Simulation summary

Q: What does PBEsol ΔSCF on r2SCAN+rVV10 geometries give for a surface Si atom (bonded to 4 Ti and Si, and to Zr of the adsorbate; 0.1 Å below the adsorbate-free surface's top heavy atom) beside intact adsorbed ZrCp(NMe2)3 on pristine C54 TiSi₂(001) (coverage 0.64 per nm²) (remark: its lab check passed, but had no case like this; the thin slab distorts; the surface is metastable, as it has a lower form; at best metastable, as a reacted form is lower)?
A: The binding energy of the Si 2p3/2 photoemission line (zero at the Fermi level, calibrated using one measured line) is 99.06 eV and the Si 2p3/2 CLS relative to the substrate component is -0.09 eV.

Q: What does r2SCAN ΔSCF on r2SCAN+rVV10 geometries give for a surface Si atom (bonded to O and 2 Si, and to Cl of the adsorbate; 1.5 Å below the adsorbate-free surface's top heavy atom) beside reacted GeCl4 (split into Cl3Ge (on Si) and Cl (on Si)) on Si(100)-2×1 surface saturated with H–Si–Si–OH dimers, all oriented the same way within a row (coverage 0.85 per nm²) (remark: its lab check passed, but had no case like this; the surface is metastable, as it has a lower form; includes a rearrangement of the slab; other products may be lower)?
A: The EB(Si 2p3/2) (adsorbate-free surface E_vac = 0, calibrated to one experimental line) is 105.30 eV, the Si 2p3/2 CLS relative to the substrate component is 1.73 eV, the Si 2p3/2 initial-state shift vs. the substrate line is 1.11 eV and the final-state contribution to the Si 2p3/2 core-level shift relative to the substrate peak is 0.62 eV.

Task: estimate the PBEsol ΔSCF on r2SCAN+rVV10 geometries result for a Si atom (bonded to 4 Cl) of intact adsorbed SiCl4 on amorphous HfO₂ surface with F at an areal density of 6.7 atoms/nm² (coverage 0.84 per nm²) (remark: its lab check passed, but had no case like this; one small patch, and a learned potential made the glass; the surface is metastable, as it has a lower form; at best metastable, as a reacted form is lower).
Answer: EB(Si 2p3/2) (adsorbate-free surface E_vac = 0, calibrated to one experimental line) 109.75 eV

Task: estimate the PBEsol ΔSCF on r2SCAN+rVV10 geometries result for a surface Si atom (bonded to O and 2 C, and to O of the adsorbate; 1.3 Å below the adsorbate-free surface's top heavy atom) beside reacted tBuCOOH (turned into C6H13O2 (with CH3 from the slab, on Si)) on a-SiO₂ capped with 2.1 trimethylsiloxy and 2.1 OH groups per nm² (coverage 0.69 per nm²) (remark: its lab check passed, but had no case like this; one small patch, and a learned potential made the glass; the surface is metastable, as it has a lower form; other products may be lower).
Answer: EB(Si 2p3/2) (adsorbate-free surface E_vac = 0, calibrated to one experimental line) 106.00 eV and Si 2p3/2 CLS relative to the substrate component -2.13 eV

Q: What does HSE06 ΔSCF on r2SCAN+rVV10 geometries give for a surface Si atom (bonded to 3 N, and to Cl of the adsorbate; 0.3 Å above the adsorbate-free surface's top heavy atom; one of 2 alike) beside intact adsorbed BCl3 on bare (10-10) β-Si₃N₄ (coverage 0.76 per nm²) (remark: its lab check passed, but had no case like this; at best metastable, as a reacted form is lower; a bond of the surface opens)?
A: The EB(Si 2p3/2) (adsorbate-free surface E_vac = 0, calibrated to one experimental line) is 108.89 eV and the Si 2p3/2 CLS relative to the substrate component is 1.45 eV.